First-principles data

When the gas-phase protolysis TaH3Cp2 + CH3CH2OH → TaH2(CH3CH2O)Cp2 + H2 is calculated with PBE0-D3(BJ)//ωB97X-D3(BJ) (remark: the same calculation in ωB97M-V missed its lab check on activation energies), the activation enthalpy ΔH‡ at 298 K for the singlet pathway from isolated reactants is 124.4 kJ/mol. We ran r2SCAN-D4//ωB97X-D3(BJ) on the homogeneous gas-phase protolytic reaction between Co(CH₂CHCH₂)(CO)₃ and H₂O₂ producing Co(OOH)(CO)₃ and CH₃CHCH₂ (remark: the same calculation in ωB97M-V missed its lab check on activation energies) and found that its activation enthalpy ΔH‡ at 298 K for the singlet pathway from isolated reactants is 68.3 kJ/mol.